| crystal | symmetry | case | method | remark | result |
|---|---|---|---|---|---|
| tetragonal perovskite lead titanium oxide | - | interstitial zinc | DD-RSH-CAM | - | nearest-neighbour Zn–O distance, charge state +2 1.97 Å; nearest-neighbour Zn–O distance, charge state +1 1.97 Å |
| cubic yttrium(III) oxide | - | interstitial zinc | HSE06 | the guest may have taken a host atom's site | nearest-neighbour Zn–O distance, charge state -2 2.33 Å |
| wurtzite beryllia | - | interstitial zinc | DD-RSH-CAM | - | nearest-neighbour Zn–O distance, charge state +2 1.81 Å; nearest-neighbour Zn–O distance, charge state -2 1.89 Å; nearest-neighbour Zn–O distance, charge state -3 1.92 Å; nearest-neighbour Zn–O distance, charge state -4 1.93 Å |
| cubic strontium titanium oxide | Pm-3m | zinc at the titanium position | DD-RSH-CAM | - | nearest-neighbour Zn–O distance, charge state +2 1.93 Å; Zn off-site displacement, q = +2 0.21 Å; nearest-neighbour Zn–O distance, charge state +1 1.88 Å; Zn off-site displacement, q = +1 0.33 Å; nearest-neighbour Zn–O distance, charge state -2 2.06 Å; Zn off-site displacement, q = -2 0.00 Å |